CaMnAsF in P4/nmm, transition: Néel / r2SCAN fit to orders, mean field / mean-field T_N from exchange constants fitted to magnetic orderings: 1606 K
Mn4AsBr5 in I-4, No. 82 / r2SCAN+U+rVV10 / magnetization M: 0.00 Bohr magnetons per atom